{"compound": "amorphous InGaZnO4 quenched at 3 K/ps", "system": "Ga atom (bonded to 4 O; 3.56 Å from the defect) at an O vacancy holding two H (charge +2; as one H on metal and a hydroxyl; the missing O was bonded to 2 In and 1 Zn; nearest metals In at 2.1 Å, Zn at 2.1 Å, In at 2.2 Å, Ga at 2.9 Å and Zn at 3.4 Å)", "method": "HSE06 on r2SCAN geometries", "remark": "such values missed their lab check; a learned potential made the glass", "⁷¹Ga NMR quadrupolar coupling parameter C_Q [MHz]": 21.5}